{"formula": "CdGeO₂Br₂", "sg": "Pmm2", "case": "lattice parameters set to CdGeO₂Cl₂ values", "xc": "PBE+D3(BJ)", "nearest-neighbor distance averaged over all atoms [angstrom]": 2.168, "mean bond length between the Br site and its 2 nearest neighbours [angstrom]": 2.548}
{"formula": "ordered Sn₀.₇₅Ge₀.₂₅O₂", "sg": "Immm", "case": "+1.5% (100) biaxial strain, out-of-plane dimension fixed", "xc": "r²SCAN", "nearest-neighbor distance averaged over all atoms [angstrom]": 1.984, "shortest center-to-vertex distance in the Ge coordination polyhedron [angstrom]": 1.921, "distance from Ge to its farthest first-shell neighbor [angstrom]": 2.006}
{"formula": "NaLiNb₂O₆", "sg": "R3", "case": "under +0.75% shear between [0001] and [112̄0]", "xc": "GGA-PBEsol", "nearest-neighbor distance averaged over all atoms [angstrom]": 1.955, "shortest center-to-vertex distance in the O coordination polyhedron [angstrom]": 1.878, "distance from O to its farthest first-shell neighbor [angstrom]": 2.298}
{"formula": "CsCl-type SiRu", "case": "lattice parameters set to AlRu values", "xc": "GGA-PBEsol", "nearest-neighbor distance averaged over all atoms [angstrom]": 2.581, "mean bond length between the Si site and its 8 nearest neighbours [angstrom]": 2.581}
{"formula": "ordered Hf₀.₂Ti₀.₈Se₂", "sg": "P3̄m1", "case": "+1.6% (0001) biaxial strain, out-of-plane dimension fixed", "xc": "PBE+D3(BJ)", "nearest-neighbor distance averaged over all atoms [angstrom]": 2.582, "shortest center-to-vertex distance in the Ti coordination polyhedron [angstrom]": 2.565, "distance from Ti to its farthest first-shell neighbor [angstrom]": 2.567}
{"formula": "TaNbSb₂O₁₀", "sg": "Pm", "case": "+1.5% (100) biaxial strain, out-of-plane dimension fixed", "xc": "GGA-PBEsol", "nearest-neighbor distance averaged over all atoms [angstrom]": 1.938, "shortest center-to-vertex distance in the O coordination polyhedron [angstrom]": 1.865, "distance from O to its farthest first-shell neighbor [angstrom]": 2.241}
{"formula": "HfWO₄", "sg": "Pc", "case": "under +1.2% shear between [001] and [010]", "xc": "GGA-PBEsol", "nearest-neighbor distance averaged over all atoms [angstrom]": 2.038, "shortest center-to-vertex distance in the Hf coordination polyhedron [angstrom]": 2.034, "distance from Hf to its farthest first-shell neighbor [angstrom]": 2.176}
{"formula": "CdSeMoO₆", "case": "two-dimensional crystal, under an in-plane biaxial strain of +0.5%", "xc": "r²SCAN", "nearest-neighbor distance averaged over all atoms [angstrom]": 1.806, "distance between the outermost atomic planes [angstrom]": 7.808, "shortest center-to-vertex distance in the Mo coordination polyhedron [angstrom]": 1.701, "distance from Mo to its farthest first-shell neighbor [angstrom]": 1.897}